Computed values

We ran LAK on r²SCAN geometries on rutile GeO$_{2}$ (P42/mnm) doped with Mo on 4.17% of the Ge sites (1.5×10²¹ cm⁻³) (periodic array of neutral dopants, at the undoped r2SCAN lattice, no spin-orbit coupling) (remark: not checked against measurements) and found that its electron–dopant scattering potential (rms matrix element × cell volume) for states 0.73 Å⁻¹ apart and 1.54 eV from the band edge is 38 eV Å³. When hexagonal 2H-MoTe$_{2}$ (P63/mmc) with Te sites 1% occupied by Se (2.6×10²⁰ dopants/cm³) (bulk layered crystal, periodic array of neutral dopants, at the undoped r2SCAN+rVV10 lattice, no spin-orbit coupling) is calculated with TASK on r²SCAN+rVV10 geometries (remark: not checked against measurements), the electron–dopant scattering potential (rms matrix element × cell volume) for states 0.71 Å⁻¹ apart and 0.00 eV from the band edge is 12 eV Å³. We ran LAK on r²SCAN geometries on Zn2SnO4 (P4122) with Ti on 6.25% of the Sn sites (7.7×10²⁰ cm⁻³) (periodic array of neutral dopants, at the undoped r2SCAN lattice, no spin-orbit coupling) (remark: not checked against measurements) and found that its electron–dopant scattering potential (rms matrix element × cell volume) for states 0.63 Å⁻¹ apart and 1.11 eV from the band edge is 56 eV Å³. We ran TASK on r²SCAN geometries on In-site-doped In$_{2}$O$_{3}$ (Ia-3) with [Re]/([Re] + [In]) = 3.12% (9.5×10²⁰ cm⁻³) (periodic array of neutral dopants, site beside 6 O, at the undoped r2SCAN lattice, site symmetry -3, no spin-orbit coupling) (remark: not checked against measurements) and found that its electron–dopant scattering potential (rms matrix element × cell volume) for states 0.62 Å⁻¹ apart and 1.21 eV from the band edge is 25 eV Å³. We ran HSE06 on r²SCAN geometries on Zn$_{2}$SnO$_{4}$ (P$_{4122}$) doped to 1.5×10²¹ cm⁻³ with Hf on the Sn sublattice (12.5% of sites) (periodic array of neutral dopants, at the undoped r2SCAN lattice, no spin-orbit coupling) (remark: not checked against measurements) and found that its electron–dopant scattering potential (rms matrix element × cell volume) for states 0.81 Å⁻¹ apart and 1.69 eV from the band edge is 46 eV Å³. When Sn-doped InSb (F-43m, 9.0×10²⁰ cm⁻³, 6.25% of In sites substituted) (periodic array of neutral dopants, at the undoped r2SCAN+rVV10 lattice, no spin-orbit coupling) is calculated with LAK on r²SCAN geometries (remark: not checked against measurements), the electron–dopant scattering potential (rms matrix element × cell volume) for states 0.96 Å⁻¹ apart and 0.72 eV from the band edge is 95 eV Å³. We ran r2SCAN on P-4m2 GaAlAs$_{2}$ doped with 1.4×10²¹ cm⁻³ S (6.25% of the As sites) (ordered alloy, periodic array of neutral dopants, at the undoped r2SCAN lattice, no spin-orbit coupling) (remark: not checked against measurements) and found that its electron–dopant scattering potential (rms matrix element × cell volume) for states 1.11 Å⁻¹ apart and 0.00 eV from the band edge is 55 eV Å³. When InGaZnO4 (R3m) with Lu on 6.25% of the Ga sites (7.7×10²⁰ cm⁻³) (crystal with Ga and Zn in separate layers, periodic array of neutral dopants, at the undoped r2SCAN lattice, no spin-orbit coupling) is calculated with r2SCAN (remark: not checked against measurements), the electron–dopant scattering potential (rms matrix element × cell volume) for states 0.60 Å⁻¹ apart and 1.09 eV from the band edge is 41 eV Å³. When GaN (P63mc) with Zr on 2.78% of the Ga sites (1.2×10²¹ cm⁻³) (periodic array of neutral dopants, at the undoped r2SCAN lattice, no spin-orbit coupling) is calculated with r2SCAN (remark: not checked against measurements), the electron–dopant scattering potential (rms matrix element × cell volume) for states 0.61 Å⁻¹ apart and 1.21 eV from the band edge is 16 eV Å³. We ran r2SCAN on In-site-doped In$_{2}$O$_{3}$ (Ia-3) with [Zr]/([Zr] + [In]) = 1.56% (4.8×10²⁰ cm⁻³) (periodic array of neutral dopants, site beside 6 O, at the undoped r2SCAN lattice, site symmetry 2, no spin-orbit coupling) (remark: not checked against measurements; another form is close in energy, and other methods may prefer it) and found that its electron–dopant scattering potential (rms matrix element × cell volume) for states 0.54 Å⁻¹ apart and 0.99 eV from the band edge is 56 eV Å³. We ran TASK on r²SCAN geometries on O-site-doped In$_{2}$O$_{3}$ (Ia-3) with [Se]/([Se] + [O]) = 2.08% (9.5×10²⁰ cm⁻³) (periodic array of neutral dopants, at the undoped r2SCAN lattice, no spin-orbit coupling) (remark: not checked against measurements) and found that its electron–dopant scattering potential (rms matrix element × cell volume) for states 0.62 Å⁻¹ apart and 1.21 eV from the band edge is 25 eV Å³. We ran TASK on r²SCAN geometries on a 3C-SiC crystal (F-43m) with 1.5×10²¹ sulfur atoms per cubic centimeter incorporated on 3.12% of its carbon sites (periodic array of neutral dopants, at the undoped r2SCAN lattice, no spin-orbit coupling) (remark: not checked against measurements) and found that its electron–dopant scattering potential (rms matrix element × cell volume) for states 1.44 Å⁻¹ apart and 0.00 eV from the band edge is 130 eV Å³. We ran TASK on r²SCAN geometries on diamond (Fd-3m) with Si on 3.12% of the C sites (5.5×10²¹ cm⁻³) (periodic array of neutral dopants, at the undoped r2SCAN lattice, no spin-orbit coupling) (remark: not checked against measurements) and found that its electron–dopant scattering potential (rms matrix element × cell volume) for states 1.25 Å⁻¹ apart and 0.34 eV from the band edge is 22 eV Å³. We ran r2SCAN on bulk InAs (F-43m) in which Sb substitutes for 6.25% of the As (N_Sb = 1.1×10²¹ cm⁻³) (periodic array of neutral dopants, at the undoped r2SCAN+rVV10 lattice, no spin-orbit coupling) (remark: not checked against measurements) and found that its electron–dopant scattering potential (rms matrix element × cell volume) for states 1.03 Å⁻¹ apart and 1.19 eV from the band edge is 48 eV Å³. We ran LAK on r²SCAN geometries on As-substituted SnO$_{2}$ (P42/mnm, 2.08% of the Sn sublattice, dopant concentration 5.7×10²⁰ cm⁻³) (periodic array of neutral dopants, at the undoped r2SCAN lattice, no spin-orbit coupling) (remark: not checked against measurements) and found that its electron–dopant scattering potential (rms matrix element × cell volume) for states 0.57 Å⁻¹ apart and 1.07 eV from the band edge is 250 eV Å³. We ran LAK on r²SCAN geometries on Nb-doped InGaZnO$_{4}$ (R3m, 6.25% of In sites, 7.7×10²⁰ cm⁻³) (crystal with Ga and Zn in separate layers, periodic array of neutral dopants, at the undoped r2SCAN lattice, site symmetry 3m, no spin-orbit coupling) (remark: not checked against measurements; another form is close in energy, and other methods may prefer it) and found that its electron–dopant scattering potential (rms matrix element × cell volume) for states 0.60 Å⁻¹ apart and 1.09 eV from the band edge is 52 eV Å³. We ran TASK on r²SCAN geometries on Si3Ge (P-4m2) with Sn on 1.04% of the Si sites (3.8×10²⁰ cm⁻³) (ordered alloy, periodic array of neutral dopants, site beside 2 Si and 2 Ge, at the undoped r2SCAN lattice, site symmetry mm2, no spin-orbit coupling) (remark: not checked against measurements; another form is close in energy, and other methods may prefer it) and found that its electron–dopant scattering potential (rms matrix element × cell volume) for states 0.57 Å⁻¹ apart and 0.21 eV from the band edge is 28 eV Å³. We ran r²SCAN on r²SCAN+rVV10 geometries on hexagonal 2H-WSe$_{2}$ (P63/mmc) with Se sites 2.08% occupied by S (6.7×10²⁰ dopants/cm³) (bulk layered crystal, periodic array of neutral dopants, at the undoped r2SCAN+rVV10 lattice, no spin-orbit coupling) (remark: not checked against measurements) and found that its electron–dopant scattering potential (rms matrix element × cell volume) for states 0.64 Å⁻¹ apart and 0.01 eV from the band edge is 6 eV Å³. We ran r2SCAN on Zn$_{2}$SnO$_{4}$ (P$_{4122}$) doped to 1.5×10²¹ cm⁻³ with Ge on the Sn sublattice (12.5% of sites) (periodic array of neutral dopants, at the undoped r2SCAN lattice, no spin-orbit coupling) (remark: not checked against measurements) and found that its electron–dopant scattering potential (rms matrix element × cell volume) for states 0.81 Å⁻¹ apart and 1.69 eV from the band edge is 12 eV Å³. When S-doped InAlP$_{2}$ (P4̅m2), 3.12% S_P, 6.8×10²⁰ cm⁻³ (ordered alloy, periodic array of neutral dopants, at the undoped r2SCAN lattice, no spin-orbit coupling) is calculated with r2SCAN (remark: not checked against measurements), the electron–dopant scattering potential (rms matrix element × cell volume) for states 1.11 Å⁻¹ apart and 0.14 eV from the band edge is 62 eV Å³. We ran LAK on r²SCAN geometries on α-Ga2O3 (R-3c) with Si on 6.25% of the Ga sites (2.6×10²¹ cm⁻³) (periodic array of neutral dopants, at the undoped r2SCAN lattice, no spin-orbit coupling) (remark: not checked against measurements) and found that its electron–dopant scattering potential (rms matrix element × cell volume) for states 0.86 Å⁻¹ apart and 1.91 eV from the band edge is 25 eV Å³. When bulk GaSb (F-43m) in which Sn substitutes for 6.25% of the Ga (N_Sn = 1.1×10²¹ cm⁻³) (periodic array of neutral dopants, at the undoped r2SCAN+rVV10 lattice, no spin-orbit coupling) is calculated with r2SCAN (remark: not checked against measurements), the electron–dopant scattering potential (rms matrix element × cell volume) for states 1.03 Å⁻¹ apart and 0.17 eV from the band edge is 48 eV Å³. We ran r2SCAN on GaN (P63mc) with Sc on 6.25% of the Ga sites (2.7×10²¹ cm⁻³) (periodic array of neutral dopants, at the undoped r2SCAN lattice, no spin-orbit coupling) (remark: not checked against measurements) and found that its electron–dopant scattering potential (rms matrix element × cell volume) for states 0.61 Å⁻¹ apart and 1.21 eV from the band edge is 11 eV Å³. When γ-InSe (R3m) with Br on 3.12% of the Se sites (5.3×10²⁰ cm⁻³) (bulk layered crystal, periodic array of neutral dopants, site beside 3 In (in its layer's upper half, along z), at the undoped r2SCAN+rVV10 lattice, site symmetry 3m, no spin-orbit coupling) is calculated with TASK on r²SCAN+rVV10 geometries (remark: not checked against measurements; another form is close in energy, and other methods may prefer it), the electron–dopant scattering potential (rms matrix element × cell volume) for states 0.94 Å⁻¹ apart and 0.76 eV from the band edge is 37 eV Å³.